MoSn₂ intermetallic (No. 180) by r2SCAN → bulk elastic modulus 136 GPa
wurtzite GaN (P63mc) by PET-OMAD-S (machine-learned potential) → bulk elastic modulus 182 GPa; vs lab value: bulk modulus = 210 GPa (wurtzite, Brillouin scattering)